Calculations on InMe3 adsorbed on GaN(10-10), with one F on each top Ga and one H on each top N (coverage 1.01 per nm², reacted: split into InC2H6F (with F from the surface, on F) and CH3 (on Ga), 1 In-C bond opened) with r2SCAN+rVV10 (remark: not checked against measurements; other products may be lower) yield a reactive adsorption energy from the gas (negative if exothermic) of -1.96 eV.

Calculations on SiH2(NEt2)2 adsorbed on bare β-Si3N4(0001) (coverage 0.67 per nm², reacted: split into SiC8H21N2 (on N and Si) and H (on Si), 1 Si-H bond opened) with ωB97M-V//r2SCAN+rVV10 (remark: not checked against measurements; the surface is metastable, as it has a lower form; other products may be lower) yield a reactive adsorption energy from the gas (negative if exothermic) of -5.51 eV.

With ωB97M-V//r2SCAN+rVV10, we obtain for Sn(NMe2)4 adsorbed on Ge(100)-(2×1), with one OH and one H on each dimer, and every OH on the same side of the row (coverage 0.78 per nm², reacted: SnC8H25N4O (with OH from the surface, on Ge)) (remark: not checked against measurements; other products may be lower) a reactive adsorption energy from the gas (negative if exothermic) of -1.44 eV.

With rev-vdW-DF2//r2SCAN+rVV10, we obtain for aniline adsorbed on chlorinated α-Al2O3(0001), with 5.1 terminal Cl and 5.1 bridging OH per nm² (coverage 0.73 per nm², reacted: C6H8N (with H from the surface, unbound)) (remark: not checked against measurements; other products may be lower) a reactive adsorption energy from the gas (negative if exothermic) of -1.65 eV.

With rev-vdW-DF2, we obtain for N<sub>2</sub>H<sub>4</sub> on the clean TiN(111) surface, Ti-terminated (coverage 1.08 per nm², reacted: split into 2 × NH2 (on Ti), 1 N-N bond opened) (remark: the same calculation in r2SCAN+rVV10 missed its lab check; other products may be lower) a reactive adsorption energy from the gas (negative if exothermic) of -5.71 eV.

With RPBE-D3//r2SCAN+rVV10, we obtain for ZnEt2 adsorbed on hydroxylated rutile SnO2(110), with 4.7 terminal OH and 4.7 bridging OH per nm² (coverage 0.78 per nm², reacted: split into ZnC2H5 (on O) and C2H5 (on O), 1 Zn-C bond opened) (remark: not checked against measurements; electrons probably enter the slab's conduction band, so it's sensitive to the cell and method; depends on the slab's thickness; other products may be lower) a reactive adsorption energy from the gas (negative if exothermic) of -1.38 eV.

With rev-vdW-DF2//r2SCAN+rVV10, we obtain for Si<sub>2</sub>Cl<sub>6</sub> on a-HfO<sub>2</sub> with 6.7 F per nm² (coverage 0.84 per nm², reacted: split into Si2FCl5 (with F from the surface, on Hf) and Cl (on Hf), 1 Si-Cl bond opened) (remark: not checked against measurements; one small patch, and a learned potential made the glass; the surface is metastable, as it has a lower form; other products may be lower) a reactive adsorption energy from the gas (negative if exothermic) of -0.91 eV.

With HSE06-D3//r2SCAN+rVV10, we obtain for ZrCl4 adsorbed on zinc-blende ZnS(110), with one H2S for each top Zn, a third of them split into SH and H (coverage 0.82 per nm², reacted: its Zr on 2 S, 1 of its Cl on 1 Zn, H2S came loose from the slab, and in the surface 1 S-Zn and 1 S-H bonds opened and 1 S-H bond formed) (remark: not checked against measurements; other products may be lower) a reactive adsorption energy from the gas (negative if exothermic) of -1.45 eV.